DFT results

- In2MgO6Si (space group R-3, #148): DFT-LDA C33 286.2 GPa, C44 84.77 GPa, highest Gamma-point phonon wavenumber of the calculated cell 739.6 cm^-1, ν_H 0.252, polycrystalline longitudinal elastic wave velocity v_l 6.834 km/s, transverse wave speed c_T in a polycrystalline solid 3.935 km/s